DFT results

formula & case & method & remark & result \\
\hline
reduced-density amorphous InGaZnO$_{4}$ (ρ = 5.53 g cm⁻³) & Zn atom (bonded to 5 O; 3.61 Å from the defect) at interstitial H (charge +1; as a hydroxyl; nearest metals Zn at 2.4 Å, In at 2.6 Å, In at 2.7 Å, Ga at 2.9 Å and In at 3.4 Å) & DFT-r2SCAN & such values missed their lab check; a learned potential made the glass; includes a lasting rearrangement of the glass & QCC C_Q for Zn-67 -5.9 MHz; asymmetry η$_{Q}$ of the quadrupole coupling tensor 0.55 \\
amorphous In-Ga-Zn oxide (In:Ga:Zn = 1:3:6) & Zn atom (bonded to 4 O at 1.93 to 2.00 Å), defect-free, quenched sample 4 & r2SCAN with semicore states & such values missed their lab check; a learned potential made the glass & QCC C_Q for Zn-67 8.5 MHz \\
amorphous In-Ga-Zn oxide (In:Ga:Zn = 1:1:2) & Zn atom (neighbours O at 1.91, 1.97, 1.99 and 2.04 Å; nearest metal Zn at 3.06 Å; 2.42 Å from the defect) at interstitial H (charge +1; as a hydroxyl; nearest metals Ga at 2.3 Å, Zn at 2.4 Å, Ga at 2.7 Å, Zn at 2.9 Å and Ga at 3.6 Å) & HSE06 on r2SCAN geometries & such values missed their lab check; a learned potential made the glass & QCC C_Q for Zn-67 -15.4 MHz; asymmetry η$_{Q}$ of the quadrupole coupling tensor 0.74 \\